DFT results

the gas-phase reaction TiCp2(OH)2 → TiCp2(OH) + OH was studied in r2SCAN-D4//PBE0-D3(BJ) (remark: not checked against measurements), where its bond dissociation enthalpy at 298 K equals 341.4 kJ mol⁻¹.
the gas-phase reaction BMe2(OSiMe3) → BMe2 + OSiMe3 was studied in CCSD(T)//PBE0-D3(BJ) (remark: not checked against measurements), where its bond dissociation enthalpy at 298 K equals 629.6 kJ mol⁻¹.
the gas-phase reaction ReBr3 → ReBr2 + Br was studied in PBE0-D3(BJ), where its bond dissociation enthalpy at 298 K equals 262.9 kJ mol⁻¹ and its entropy change of the reaction at 298 K and 1 bar equals 107 J/(mol K).
the gas-phase reaction Ta(CF3)F4 → Ta(CF3)F3 + F was studied in CCSD(T)//PBE0-D3(BJ), where its bond dissociation enthalpy at 298 K equals 581.1 kJ mol⁻¹.
Within ωB97M-V//PBE0-D3(BJ), the gas-phase reaction Ge(triaz)2 → Ge(triaz) + triaz (triaz: 1,3-diisopropyltriazenido) (remark: not checked against measurements) is found to have a bond dissociation enthalpy at 298 K of 287.1 kJ mol⁻¹, a Gibbs free energy change of the reaction at 298 K and 1 bar of 219 kJ mol⁻¹, a Gibbs free energy change of the reaction at 500 K and 1 bar of 171 kJ mol⁻¹ and a Gibbs free energy change of the reaction at 700 K and 1 bar of 123 kJ mol⁻¹.
the gas-phase reaction Cr(CO)5(PMe3) → Cr(CO)5 + PMe3 was studied in r2SCAN-D4//PBE0-D3(BJ) (remark: this method missed its lab check), where its bond dissociation enthalpy at 298 K equals 210.1 kJ mol⁻¹.
the gas-phase reaction Zn(acac)2(NMe3) → Zn(acac)2 + NMe3 (acac: acetylacetonato) was studied in ωB97M(2)//PBE0-D3(BJ) (remark: not checked against measurements), where its bond dissociation enthalpy at 298 K equals 53.3 kJ mol⁻¹.
Within ωB97M(2)//PBE0-D3(BJ), the gas-phase reaction GeCl3(O2CH) → GeCl3 + O2CH (remark: not checked against measurements) is found to have a bond dissociation enthalpy at 298 K of 381.1 kJ mol⁻¹.
Within ωB97M(2)//PBE0-D3(BJ), the gas-phase reaction BH2Br → BHBr + H (remark: not checked against measurements) is found to have a bond dissociation enthalpy at 298 K of 437.8 kJ mol⁻¹.
Within ωB97M(2)//PBE0-D3(BJ), the gas-phase reaction AsH2Br → AsH2 + Br is found to have a bond dissociation enthalpy at 298 K of 256.0 kJ mol⁻¹.
Within CCSD(T)//PBE0-D3(BJ), the gas-phase reaction Hf(MeCp)Me3 → Hf(MeCp)Me2 + Me (remark: not checked against measurements) is found to have a bond dissociation enthalpy at 298 K of 326.1 kJ mol⁻¹.
Within ωB97M-V//PBE0-D3(BJ), the gas-phase reaction WO2(OtBu)2 → WO2(OtBu) + OtBu (remark: not checked against measurements) is found to have a bond dissociation enthalpy at 298 K of 453.5 kJ mol⁻¹, a Gibbs free energy change of the reaction at 298 K and 1 bar of 390 kJ mol⁻¹, a Gibbs free energy change of the reaction at 500 K and 1 bar of 346 kJ mol⁻¹ and a Gibbs free energy change of the reaction at 700 K and 1 bar of 302 kJ mol⁻¹.